Calculated properties

| formula | system | functional | remark | electron energy at which the ionization cross section peaks [eV] |
|---|---|---|---|---|
| gaseous SiEt3 | name: triethylsilicon | binary-encounter-Bethe (BEB) theory on G0W0 levels//ωB97X-D3(BJ) | not checked against measurements | 68 |
| gaseous SeCl(NHtBu) | name: (tert-butylamido)chloroselenium | binary-encounter-Bethe (BEB) theory on G0W0 levels//ωB97X-D3(BJ) | not checked against measurements | 70 |
| gaseous ZnMe2(NH3) | name: amminedimethylzinc | binary-encounter-Bethe (BEB) theory on G0W0 levels//ωB97X-D3(BJ) | not checked against measurements | 78 |
| gaseous SnEt4 | name: tetraethyltin | binary-encounter-Bethe (BEB) theory on G0W0 levels//ωB97X-D3(BJ) | not checked against measurements | 68 |
| gaseous c-C5HF7 | name: 1,3,3,4,4,5,5-heptafluorocyclopentene | binary-encounter-Bethe (BEB) theory on G0W0 levels//ωB97X-D3(BJ) | not checked against measurements | 111 |
| gaseous Te(NEtMe)2 | name: bis(ethylmethylamido)tellurium | binary-encounter-Bethe (BEB) theory on G0W0 levels//ωB97X-D3(BJ) | not checked against measurements | 68 |
| gaseous P(vinyl) | name: vinylphosphorus | binary-encounter-Bethe (BEB) theory on G0W0 levels//ωB97X-D3(BJ) | not checked against measurements | 64 |
| gaseous In(SH)2 | name: bis(sulfanyl)indium | binary-encounter-Bethe (BEB) theory on G0W0 levels//ωB97X-D3(BJ) | not checked against measurements | 62 |
| gaseous BH2(OH2) | name: aquadihydridoboron | binary-encounter-Bethe (BEB) theory on G0W0 levels//ωB97X-D3(BJ) | not checked against measurements | 67 |
| gaseous InF | name: indium monofluoride | binary-encounter-Bethe (BEB) theory on G0W0 levels//ωB97X-D3(BJ) | not checked against measurements | 98 |
| gaseous Si(OH)2 | name: dihydroxosilicon | binary-encounter-Bethe (BEB) theory on G0W0 levels//ωB97X-D3(BJ) | not checked against measurements | 80 |
| gaseous Se(NH2)(NEt2) | name: amido(diethylamido)selenium | binary-encounter-Bethe (BEB) theory on Hartree-Fock orbitals with an ωB97M-V threshold | not checked against measurements | 74 |
| gaseous GeHMe3 | name: trimethylgermane | binary-encounter-Bethe (BEB) theory on G0W0 levels//ωB97X-D3(BJ) | not checked against measurements | 67 |
| gaseous BiMe | name: methylbismuth | binary-encounter-Bethe (BEB) theory on G0W0 levels//ωB97X-D3(BJ) | not checked against measurements | 54 |
| gaseous CdMe | name: methylcadmium | binary-encounter-Bethe (BEB) theory on G0W0 levels//ωB97X-D3(BJ) | not checked against measurements | 70 |
| gaseous SiH3CH2SiH2Me | name: 1,3-disilabutane | binary-encounter-Bethe (BEB) theory on G0W0 levels//ωB97X-D3(BJ) | not checked against measurements | 64 |